Calculated properties

LaY2MgAu4 (R-3m)
functional: r²SCAN
width of hyperbolic range: 0.00 eV
mean interband ε2 from 800 to 2500 nm: 49

C<sub>18</sub>H<sub>22</sub>N<sub>2</sub>O<sub>10</sub> (P-1, No. 2)
functional: r2SCAN+rVV10
energy of formation: -0.50 eV/atom

Mo<sub>2</sub>RuTe<sub>4</sub> (P-1, No. 2)
functional: r2SCAN+rVV10
shear modulus: 26.7 GPa
Young's modulus: 67.2 GPa
Poisson ratio: 0.26
density: 7.57 g/cm³
hydrostatic bulk modulus: 46.5 GPa
universal anisotropy index: 2.5

F<sub>4</sub>PdYb (I4/mcm, No. 140)
functional: HSE
computed least direct gap: 2.01 eV

B<sub>5</sub>CoLaO<sub>10</sub> (P2<sub>1</sub>/c, No. 14)
functional: r2SCAN+U
electron density of states mass: 24 m_e
effective density of conduction states at 300 K: 2.9e+21 per cm³
distance to the next conduction band of its spin: 0.00 eV
distance to the conduction bottom of the other spin: 1.11 eV
hole mass: 26 m_e
hole density of states mass: 12 m_e

B<sub>4</sub>Mg<sub>10</sub>O<sub>20</sub>SnTi (C2/m, No. 12)
functional: r²SCAN
volume: 9.7 Å³/atom

CaFeO<sub>7</sub>P<sub>2</sub> (P2<sub>1</sub>/c, No. 14)
functional: r2SCAN+U
electron mass (at 4° from [101]): 37 m_e

Sc5Al2As (I4/mcm)
functional: r²SCAN
electrons per atom (filled shells, Sc 3d): 1.9
band centre from the Fermi level (filled shells, Sc 3d): -1.55 eV
electrons per atom (filled shells, Al 3p): 2.6
band centre from the Fermi level (filled shells, Al 3p): -2.05 eV
electrons per atom (filled shells, As 4s): 1.6
band centre from the Fermi level (filled shells, As 4s): -11.51 eV